Simulation summary

formula	symmetry	case	functional	remark	net spin magnetic moment per cell [μB]	maximum site-projected spin moment [μB]
BiHO6Se2	Cmc21, No. 36	Ge atom occupying a Bi lattice site (GeBi), substituted fraction x = 1/4	HSE06+D3(BJ)	doubtful	0.000	0.000
Hf2FePtSb2	I-42d	neutral Hf-on-Fe antisite, 24-atom cell	r²SCAN	doubtful: the moment doesn't fit the electron count, so bands are partly filled on this k-mesh	3.82	0.872
CoB2O4	C2/c	Sb substituting for Co, 25% Sb	BEEF-vdW	not the ground state	8	2.448
BaCu2O4	I41/a, No. 88	neutral vacancy on the Ba sublattice (VBa), 28-atom supercell	LAK	-	2	0.192
Sn3Ge2SiN8	R3m	neutral N vacancy (site 4 of 4), 56-atom cell	LDA	doubtful: the moment doesn't fit the electron count, so bands are partly filled on this k-mesh	0.750	0.223
ordered W0.75Mo0.25S1.25Te0.75	Pm, No. 6	Cl atom occupying a S lattice site (ClS) (site 4 of 5), substituted fraction x = 1/10	r²SCAN+D3(BJ)	doubtful	0.394	0.124
Ruddlesden-Popper Ba2O4Zr	-	Ca atom occupying a Zr lattice site (CaZr), substituted fraction x = 1/5	r²SCAN+rVV10	-	2	0.387
Ruddlesden-Popper Al2Gd2O7Sr	-	neutral Gd-on-Sr antisite defect (GdSr), 48-atom supercell	r²SCAN	doubtful	62.11	6.864
ZnHfN2	I-42d	neutral N vacancy, 32-atom cell	BEEF-vdW	-	0.999	0.129
MoO5Zr	C2/c, No. 15	N atom occupying an O lattice site (NO) (site 2 of 3), with 10% nitrogen	PBEsol	-	1	0.351
PtBr2I2	C2/m	Cr substituting for Pt, 1 in 5	rVV10	doubtful: the moment doesn't fit the electron count, so bands are partly filled on this k-mesh	2.15	2.707
Ba2Cu2Se5U	C2/m, No. 12	I atom occupying a Se lattice site (ISe) (site 3 of 3), substituted fraction x = 1/15	rVV10	-	7	2.096
lanthanum diselenide	C2/m, No. 12	Sb atom occupying a Se lattice site (SbSe) (next to 4 La and 1 Se), substituted fraction x = 1/16	r²SCAN+D3(BJ)-ATM	-	1	0.260
BaO7Te2Zn	Ama2, No. 40	Sb atom occupying a Te lattice site (SbTe) (6-fold site), substituted fraction x = 1/8	r²SCAN	doubtful: the moment doesn't fit the electron count, so bands are partly filled on this k-mesh	0.553	0.128
lutetium oxybromide	-	Te atom occupying a Br lattice site (TeBr) in a sheet, with 12.5% tellurium	HSE12s	doubtful	1	0.602
Mn3O6W	R3, No. 146	neutral vacancy on the Mn sublattice (VMn) (site 1 of 3), 40-atom supercell	r²SCAN+rVV10	-	23	4.344